Crystal	Symmetry	Case	observed	Method	Calculated energy band gap [eV]
Rh2TiSi(100)	I4/mmm	t_film = 3.9 Å	-	HSE06	0.00
Fe2Co2Ge	R-3m	(0001) surface, 8.2 Å film	-	PBEsol	0.00
Ga2Rh3V(110)	P4/mmm	t_film = 4.0 Å	-	HSE06	0.00
HgCdSe2	Cm	-	-	HSE06	0.60
MgHfSb	Fmmm	-	-	r2SCAN+rVV10	0.00
SnTi3C	Pm-3m	-	-	PBEsol	0.00
Zr2Co2Sn	Cmmm	(100) surface, 7.8 Å film	-	r2SCAN+rVV10	0.00
SrGeOSe2	P212121	(100) surface, 9.3 Å film	bulk SrGeOSe2 (orthorhombic, P212121): band gap 3.16 eV	HISS	3.21
TaSc8(001)	I4/mmm	t_film = 4.5 Å	-	HSE06	0.00
ScTe	P4/nmm	-	-	HSE06	0.00
ZrMnPt2	I-4m2	(100) surface, 7.8 Å film	-	PBEsol+DMFT	0.00
Y2CI2	R-3m	-	-	HSEsol	1.09